1. InSn₂Se₄ (I4̄2d): r2SCAN+rVV10 Se 4p orbital occupancy per atom 4.5, EF-referenced center of mass of the occupied Se 4p partial DOS -3.07 eV
2. Na₂UO₃(TeO₃) (R3): r2SCAN with spin–orbit coupling valence-band spin splitting 35 meV, linear spin-splitting coefficient for holes 0.20 eV Å, magnitude of the conduction-band spin splitting 23 meV, CB spin-splitting coefficient α 0.09 eV Å
3. SrIrSn₂Ge (I4mm): r²SCAN formation energy from the elements -0.54 eV atom⁻¹
4. Y₃VO₆ (R3̄): r2SCAN+U C15 33.8 GPa
5. Ba₂Pt₂Sn (Immm): r²SCAN Sn 5p orbital occupancy per atom 3.4, EF-referenced center of mass of the occupied Sn 5p partial DOS -2.39 eV
6. Cu2FeGeSe4 (I-42m): GW (G₀W₀@r2SCAN) theoretical direct gap Eg^dir 0.78 eV, Z_VBM 0.60, quasiparticle residue at the bottom of the conduction band 0.70
7. CsHgPaCl₆ (P3̄1c): r2SCAN+rVV10 mean atoms-in-molecules (AIM) basin volume for Cs 41.0 Å³, mean atoms-in-molecules (AIM) basin volume for Hg 45.9 Å³, mean atoms-in-molecules (AIM) basin volume for Pa 17.6 Å³, mean atoms-in-molecules (AIM) basin volume for Cl 32.9 Å³
8. ZrCoNiSi₂ (I4̄m2): r²SCAN C11 295 GPa, C12 98.3 GPa, C13 132 GPa, C33 316 GPa, C44 116 GPa, C66 116 GPa
9. HfRhGa₄ (Cmcm): r²SCAN total DOS at the Fermi energy calculated with SOC 0.28 per eV per atom
10. Mg5Ga4Ge (P4/mmm): r²SCAN bulk elastic modulus 55 GPa
11. SrSnO₃ (C2/c): r²SCAN (remark: elastically unstable) C46 16.0 GPa
12. K₂MoI₂Cl₄ (C2/m): r2SCAN+U+rVV10 E above hull 98 meV/atom, density 3.39 g/cc, formation energy per atom including spin-orbit coupling -1.393 eV atom⁻¹
13. LiRa₂AlS₄ (P2₁/m): r2SCAN+rVV10 theoretical direct gap Eg^dir 2.85 eV, theoretical SOC-corrected band gap 2.78 eV
14. KNpF₄ (Cmmm): HSE06 theoretical direct gap Eg^dir 3.52 eV
15. Dy₂Fe₁₂P₇ (Pm): r²SCAN net non-4f magnetic moment 0.28 μB per formula unit, magnetic polarization J with 4f moments omitted 0.012 T, Fermi-level spin polarization in percent (4f moments excluded) 2
16. Cr₂FeB₂ (Cmmm): r²SCAN volume per atom 9.0 A^3/atom
17. Y₂PdIn (P4/mmm): r²SCAN shortest Y–In bond length 3.15 Å, shortest Y–Pd bond length 3.15 Å
18. AgZnCrF₆ (P3̄1c): r2SCAN+U μ0M 0.28 T
19. CeSn₂I₈ (C2/m), recoil-free γ-ray resonance absorption by tin-119: r2SCAN+rVV10 tin isomer shift referenced to SnO₂ or CaSnO₃ 3.68 mm/s, quadrupolar splitting for Sn 1.77 mm/s, EFG Vzz (Sn) -20.5 ×10²¹ V/m², asymmetry parameter η of the Sn EFG tensor 0.49
20. Y₄RuAg (F4̄3m), recoil-free γ-ray resonance absorption by ruthenium-99: r²SCAN Ru isomer shift δ (vs. Ru metal) 0.27 mm/s, nuclear quadrupole coupling constant of ruthenium 0.42 mm/s, EFG Vzz (Ru) 5.38 ×10²¹ V/m², asymmetry parameter η of the Ru EFG tensor 0.00
21. TlCoInF₆ (C2/m): HSE06 theoretical energy band gap 3.87 eV
22. EuZrS₃ (Pnma): r²SCAN Eu 5d orbital occupancy per atom 1.4, Eu 4f orbital occupancy per atom 6.8, occupied Eu 4f band center relative to the valence band maximum -0.13 eV, Zr 4d orbital occupancy per atom 2.6, S 3p orbital occupancy per atom 4.7, occupied S 3p band center relative to the valence band maximum -3.63 eV
23. La₂Ni₃Zn₅ (P4̄m2): r²SCAN ρλ along the worst axis 52.2 ×10⁻¹⁶ Ω m²
24. In2Te2Se (I41md): r2SCAN+rVV10 In 5s orbital occupancy per atom 1.1, occupied In 5s band center relative to the valence band maximum -5.81 eV, In 5p orbital occupancy per atom 1.7, Te 5s orbital occupancy per atom 1.7, occupied Te 5s band center relative to the valence band maximum -10.68 eV, Te 5p orbital occupancy per atom 4.3